Calculated properties

Crystal & Case & Functional & Remark & Electric quadrupole coupling constant C_Q of the O-17 nucleus [MHz] \\
\hline
InGaZnO4 with an amorphous structure & O atom (bonded to 1 In and 2 Ga; to 2 Ga and 1 Zn without the defect; 3.87 Å from the defect) at interstitial H (charge -1; as a hydroxyl; nearest metals Zn at 2.2 Å, Ga at 2.4 Å, Ga at 2.6 Å, In at 2.7 Å and Ga at 3.1 Å) & HSE06 on r2SCAN geometries & such values missed their lab check; a learned potential made the glass; the structure isn't a minimum in HSE06; metals trap two of the electrons, and in HSE06 such forms are almost never as stable as charge +1; includes a lasting rearrangement of the glass & 4.09 \\